LiNi6Si4 (P-6m2) by r²SCAN => volume per atom 11.9 A^3/atom